Computed values

## InAl4N2As3 (R3m), on the lattice of InGa4N2As3
TASK results
density of states within about 0.2 eV of the Fermi level: 0.058 states/eV per atom

## L10 FeNi (P4/mmm), +3% uniaxial strain along [100], other dimensions held
TPSS results
density of states within about 0.2 eV of the Fermi level: 0.638 states/eV per atom
mean Fermi velocity: 4.589 10⁵ m/s
spin polarisation near the Fermi level: -49.73 %
largest spin moment on one atom: 2.669 μB
uniaxial stress, positive in tension: 10.84 GPa
expt.: unstrained Fe0.5Ni0.5 (alloy, Fm-3m): ordered moment = 2.54 μB (single crystal, for Fe, 300 K, disordered, neutron scattering)

## In$_2$Ba (Imma), +1.5% biaxial strain in the (001) plane, other dimensions held
PBEsol results
density of states within about 0.2 eV of the Fermi level: 0.225 states/eV per atom
energy relative to the unstrained cell: 3.577 meV/atom
mean in-plane stress, positive in tension: 1.164 GPa

## Au3Sn (Pmmn)
optB88-vdW results
density of states within about 0.2 eV of the Fermi level: 0.246 states/eV per atom

## ZnPtZr$_4$ (Cmmm)
HSE06 results
density of states within about 0.2 eV of the Fermi level: 0.517 states/eV per atom
shear modulus (Hill average): 46.83 GPa
Young's modulus (Hill average): 125.1 GPa
Poisson's ratio (Hill average): 0.336
longitudinal speed of sound in a polycrystal: 4.705 km/s
transverse speed of sound in a polycrystal: 2.341 km/s

## ScLaCa$_2$ (P4mm)
r²SCAN+D3(BJ) results
density of states within about 0.2 eV of the Fermi level: 1.048 states/eV per atom

## Pd$_2$YZn (P4/mmm)
HSE06 results
density of states within about 0.2 eV of the Fermi level: 0.240 states/eV per atom
mean Fermi velocity: 8.754 10⁵ m/s
shear modulus (Hill average): 36.72 GPa
Young's modulus (Hill average): 98.84 GPa
elastic constant C11: 137.4 GPa
elastic constant C12: 91.83 GPa

## Rh$_3$Nb$_2$Mg (P4/mmm)
optB88-vdW results
density of states within about 0.2 eV of the Fermi level: 0.888 states/eV per atom

## W$_3$Ta$_2$Zr (P4/mmm)
optB86b-vdW results
density of states within about 0.2 eV of the Fermi level: 0.996 states/eV per atom

## Sc$_4$As$_3$Se (Pm$\bar{3}$m)
r2SCAN results
density of states within about 0.2 eV of the Fermi level: 0.221 states/eV per atom

## ZnNa$_3$F$_6$ (C2/m)
vdW-DF-C09 results
density of states within about 0.2 eV of the Fermi level: 1.110 states/eV per atom

## Ga$_2$In$_2$Sb$_3$As (P3m1), -1.5% biaxial strain in the (0001) plane
PBEsol results
density of states within about 0.2 eV of the Fermi level: 0.087 states/eV per atom
energy relative to the unstrained cell: 4.368 meV/atom
mean in-plane stress, positive in tension: -1.589 GPa